Simulation summary

intermetallic Fe4Co6Ni5Pd (P1)
functional: EAM (force field)
remark: doubtful: the cells may differ in a second way, such as a distortion that only some of them made, so their differences needn't come from the stated change
ΔE_mix vs. C2/m Fe2Co3Ni3 and C2/m Fe2Co3Pd3: 8.392 meV per atom